Computed values

clean Si(001)-2×1, strained by +1.5% in its plane, reaction Ge (adatom) + Si (top layer) → Ge (top layer) + Si (adatom) (incorporation of an adatom), 2.44 nm² cell / rev-vdW-DF2//r2SCAN+rVV10 (remark: not checked against measurements) / incorporation energy (negative if favourable): 0.05 eV
clean As-terminated Si(001)-(2×1), reaction Sn (adatom) + As (top layer) → Sn (top layer) + As (adatom) (incorporation of an adatom), 2.36 nm² cell / RPBE//r2SCAN+rVV10 (remark: not checked against measurements) / incorporation energy (negative if favourable): 0.95 eV
clean Si(001)-2×1, with its top layer of Ge, reaction As (adatom) + Ge (top layer) → As (top layer) + Ge (adatom) (incorporation of an adatom), 2.36 nm² cell / HSE06-D3(BJ)//r2SCAN+rVV10 (remark: not checked against measurements) / incorporation energy (negative if favourable): -0.52 eV
clean As-terminated Si(001)-(2×1), reaction Si (adatom) + As (top layer) → Si (top layer) + As (adatom) (incorporation of an adatom), 2.36 nm² cell / r2SCAN+rVV10 (remark: not checked against measurements) / incorporation energy (negative if favourable): -0.03 eV
clean Si(001)-2×1 at an in-plane strain of +1.5%, reaction In (adatom) + Si (top layer) → In (top layer) + Si (adatom) (incorporation of an adatom), 2.44 nm² cell / r2SCAN+rVV10 (remark: not checked against measurements; includes a change in the dimers' buckling and spins) / incorporation energy (negative if favourable): 0.29 eV
clean As-terminated Si(001)-(2×1), reaction C (adatom) + As (top layer) → C (top layer) + As (adatom) (incorporation of an adatom), 2.36 nm² cell / RPBE//r2SCAN+rVV10 (remark: not checked against measurements) / incorporation energy (negative if favourable): -0.74 eV
clean As-terminated Si(001)-(2×1), reaction Al (adatom) + As (top layer) → Al (top layer) + As (adatom) (incorporation of an adatom), 2.36 nm² cell / r2SCAN+rVV10 (remark: not checked against measurements) / incorporation energy (negative if favourable): 0.12 eV
clean Si(001)-2×1, strained by −3.0% in its plane, reaction Sb (adatom) + Si (top layer) → Sb (top layer) + Si (adatom) (incorporation of an adatom), 2.22 nm² cell / HSE06-D3(BJ)//r2SCAN+rVV10 (remark: not checked against measurements) / incorporation energy (negative if favourable): -0.33 eV
clean (110)-oriented GaAs surface, reaction In (adatom) + Ga (top layer) → In (top layer) + Ga (adatom) (incorporation of an adatom), 1.35 nm² cell / rev-vdW-DF2//r2SCAN+rVV10 (remark: not checked against measurements) / incorporation energy (negative if favourable): 0.40 eV
clean (110)-oriented AlAs surface, reaction In (adatom) + Al (top layer) → In (top layer) + Al (adatom) (incorporation of an adatom), 1.36 nm² cell / rev-vdW-DF2//r2SCAN+rVV10 (remark: not checked against measurements) / incorporation energy (negative if favourable): 1.04 eV
clean Si(001)-2×1 at an in-plane strain of +3.0%, reaction Al (adatom) + Si (top layer) → Al (top layer) + Si (adatom) (incorporation of an adatom), 2.51 nm² cell / HSE06-D3(BJ)//r2SCAN+rVV10 (remark: not checked against measurements; a bare dimer is flat rather than buckled in some state; includes a rearrangement of the surface; on this stretched face a flat dimer may be lower) / incorporation energy (negative if favourable): -0.34 eV
clean Si(001)-2×1, with its top layer of Ge, reaction Bi (adatom) + Ge (top layer) → Bi (top layer) + Ge (adatom) (incorporation of an adatom), 2.36 nm² cell / HSE06-D3(BJ)//r2SCAN+rVV10 (remark: not checked against measurements) / incorporation energy (negative if favourable): -0.22 eV